Q: What does r2SCAN give for orthorhombic ruthenium antimonide (RuSb) [No. 62]?
A: The K_0 is 158 GPa.

Task: estimate the r2SCAN result for BaRu6O12 [I4/m].
Answer: K_0 154 GPa